{"compound": "(111) cubic SrF₂ surface", "space_group": "Fm3̄m", "system": "10.0 Å film", "method": "GGA-PBEsol", "electron affinity [eV]": 1.3}
{"compound": "(110) Ca2 Mn1 O8 Ti2 surface", "space_group": "C2/m", "system": "15.6 Å film", "method": "B3LYP", "electron affinity [eV]": 2.9}
{"compound": "Ga2AlSb3", "space_group": "I-4m2", "system": "(100) surface, 8.8 Å film", "method": "GGA-PBE", "electron affinity [eV]": 4.0}
{"compound": "thortveitite (Sc₂Si₂O₇)", "system": "(110) facet, 5.1 Å film", "method": "GGA-PBE", "electron affinity [eV]": 3.3}
{"compound": "CdI2-type PtO₂", "system": "2D sheet, 1 layer", "method": "r2SCAN+D3(BJ)", "electron affinity [eV]": 5.3}
{"compound": "(110) chalcopyrite AgAlTe₂ surface", "system": "11.0 Å film", "method": "LDA", "electron affinity [eV]": 4.2}
{"compound": "S1 Se1 Sn1", "space_group": "P6₃mc", "system": "2D sheet, 4 layers", "method": "PBEsol+D3", "remark": "doubtful", "electron affinity [eV]": 5.8}
{"compound": "(112̄0) Ag2 Br1 Cl2 Li1 surface", "space_group": "P3m1", "system": "5.8 Å film", "method": "PBE+D3", "electron affinity [eV]": 4.2}